1. RuTiCa₂O₆ [Fm-3m]: SevenNet-0 (machine-learned potential) softest optical mode frequency at q = 0 (negative if unstable) -208.9 cm⁻¹
2. W2Nb2Se7Te [P3m1]: GFN1-xTB (tight binding) softest optical mode frequency at q = 0 (negative if unstable) 10.17 cm⁻¹
3. cubic TiSrO₃ [Pm-3m], +2.4% [111] uniaxial strain: LDA softest optical mode frequency at q = 0 (negative if unstable) -83.14 cm⁻¹, orientationally averaged electronic relative permittivity εr,∞ 6.425 [experiment: unstrained TiSrO3 (Pm-3m): electronic permittivity = 6.2 (from n squared)]
4. WMoSe2Te2 [P-6m2], -0.5% biaxial strain in the (0001) plane: PBE+D3(BJ) softest optical mode frequency at q = 0 (negative if unstable) 30.92 cm⁻¹
5. AlYLa₂O₆ [P3m1]: GGA-PBE softest optical mode frequency at q = 0 (negative if unstable) -158.5 cm⁻¹, orientationally averaged electronic relative permittivity εr,∞ 4.733, orientationally averaged refractive index in the long-wavelength limit 2.175, optical anisotropy Δn (ne − no) -0.101
6. Ti2VMn2Zn3 [Amm2]: MACE-MPA-0 (machine-learned potential) softest optical mode frequency at q = 0 (negative if unstable) 68.32 cm⁻¹
7. rutile TiO2 [P42/mnm], -1.5% biaxial strain in the (001) plane: GGA-PBE softest optical mode frequency at q = 0 (negative if unstable) -71.31 cm⁻¹
8. orthorhombic tridymite (SiO₂) [C222₁], -1.2% [100] uniaxial strain: GGA-PBE softest optical mode frequency at q = 0 (negative if unstable) 50.08 cm⁻¹, orientationally averaged electronic relative permittivity εr,∞ 2.208, orientationally averaged refractive index in the long-wavelength limit 1.486 [experiment: unstrained SiO2 (phase not stated): electronic permittivity = 2.3 (square of refractive index); unstrained SiO2 (quartz, P3121): refractive index = 1.54 (at 633 nm)]
9. Ga₃In₂As₅ [I-4m2], +1.5% [110] uniaxial strain: GGA-PBEsol softest optical mode frequency at q = 0 (negative if unstable) 45.15 cm⁻¹
10. YInGaAs3 [C2/m]: PET-OMat-S (machine-learned potential) softest optical mode frequency at q = 0 (negative if unstable) -95.00 cm⁻¹
11. MoWTa₂P₄ [P3m1]: SevenNet-l3i5 (machine-learned potential) softest optical mode frequency at q = 0 (negative if unstable) 82.71 cm⁻¹
12. CdI2-type MgI₂, (0001)-plane biaxial strain: -1.6%: optB88-vdW softest optical mode frequency at q = 0 (negative if unstable) 65.46 cm⁻¹